## Ba2O6SnTa (P4/mmm), with the lattice vectors of Pb2TaSnO6
LDA results
remark: doubtful
mean distance to the nearest neighbour: 2.153 Å

## AuNi2Sn (Fm-3m), with the lattice vectors of PdNi2Sn
GGA-PBEsol results
mean distance to the nearest neighbour: 2.602 Å
mean distance from the Au site to its 8 nearest neighbours: 2.602 Å

## PdPt3Si4 (Pm), ε_biax = +2% in the (010) plane, all other strains zero
GGA-PBEsol results
mean distance to the nearest neighbour: 2.442 Å
shortest distance from Pd to its first shell of neighbours: 2.446 Å
longest distance from Pd to its first shell of neighbours: 2.942 Å

## O4TiV (Cmmm), with the lattice vectors of WVO4
GGA-PBE results
mean distance to the nearest neighbour: 1.932 Å
mean distance from the Ti site to its 6 nearest neighbours: 1.990 Å

## WPt (Pmma), on the lattice of WAg
r²SCAN results
mean distance to the nearest neighbour: 2.719 Å
mean distance from the Pt site to its 12 nearest neighbours: 2.857 Å

## CFe4GeTi2 (R-3m), with the lattice vectors of Ti2Fe4SnC
GGA-PBEsol results
mean distance to the nearest neighbour: 2.301 Å
mean distance from the Ge site to its 14 nearest neighbours: 2.678 Å

## rutile-type iridium oxide, uniaxially strained by -2.4% along [100], zero transverse strain
GGA-PBE results
mean distance to the nearest neighbour: 1.962 Å
shortest distance from O to its first shell of neighbours: 1.962 Å
longest distance from O to its first shell of neighbours: 2.002 Å

## Ca2WMoO8 (C2), -3.6% uniaxial strain along [010], other dimensions held
GGA-PBE results
mean distance to the nearest neighbour: 1.904 Å
shortest distance from W to its first shell of neighbours: 1.808 Å
longest distance from W to its first shell of neighbours: 1.887 Å

## Mg3Zn5S4Se4 (Pm), +1.5% uniaxial strain along [010], other dimensions held
GGA-PBEsol results
mean distance to the nearest neighbour: 2.396 Å
shortest distance from Se to its first shell of neighbours: 2.432 Å
longest distance from Se to its first shell of neighbours: 2.565 Å

## T′-lanthanum cuprate, strained +0.75% in shear between [100] and [001]
GGA-PBEsol results
mean distance to the nearest neighbour: 2.192 Å
shortest distance from Cu to its first shell of neighbours: 1.981 Å
longest distance from Cu to its first shell of neighbours: 1.981 Å

## GeSeSnTe (R3m), ε_biax = +1% in the (11-20) plane, all other strains zero
GGA-PBE results
mean distance to the nearest neighbour: 2.868 Å
shortest distance from Se to its first shell of neighbours: 2.865 Å
longest distance from Se to its first shell of neighbours: 3.172 Å

## wolframite nickel tungstate, uniaxially strained by +2.4% along [100], zero transverse strain
GGA-PBE results
mean distance to the nearest neighbour: 1.904 Å
shortest distance from Ni to its first shell of neighbours: 2.067 Å
longest distance from Ni to its first shell of neighbours: 2.100 Å